Compound & Symmetry & System & Method & Remark & Result \\
\hline
α-cristobalite SiO$_{2}$(101) slab with 4.9 Si–H units per nm² & - & one impact of a neutral 25 eV Ar atom, polar angle 0°, aim 0.1 Å from highest Si, trajectory clearing H at 1.3 Å above the top by 0.68 Å and Si at the top by 0.10 Å, T$_{slab}$ = 0 K, depth origin at the host's highest atom, positive downward & r²SCAN molecular dynamics & the total energy wasn't well conserved; one trajectory, not a mean & E$_{kin}$,slab(t = 1.2 fs) 0.00 eV; E$_{kin}$,slab(t = 7.1 fs) 0.00 eV; E$_{kin}$,slab(t = 13 fs) 0.13 eV; E$_{kin}$,slab(t = 19.7 fs) 1.49 eV; E$_{kin}$,slab(t = 26.2 fs) 1.55 eV; E$_{kin}$,slab(t = 31.6 fs) 6.51 eV \\
elementary step Al(C$_{2}$H$_{5}$)$_{3}$I* → Al(C$_{2}$H$_{5}$)$_{3}$* + I* on the Al/Cu-terminated θ-CuAl$_{2}$(101) surface & - & - & RPBE//rev-vdW-DF2 & only an estimate, as no saddle converged & transition-state energy relative to the adsorbed reactant 0.11 eV \\
wurtzite AlN & P63mc & Si on Al's site next to a vacancy of N, net spin 0 μB at charge +2 and 1 μB at charge +1 & DD-r²SCAN & the pair isn't bound at some charges; from an extrapolated curve; such barriers missed their lab check, and real ones can be far lower & classical barrier to electron trapping by the defect in charge state +2, from configuration-coordinate curves 1.08 eV \\
a-In–Ga–Zn–O with cation ratio In:Ga:Zn = 2:1:3 & - & Zn atom (bonded to 4 O at 1.94 to 2.04 Å), non-defective cell, melt-quench realization 5 & r2SCAN & such values missed their lab check; a learned potential made the glass & C_Q (e²qQ/h) of ⁶⁷Zn 19.7 MHz; electric-field-gradient (EFG) asymmetry η 0.76 \\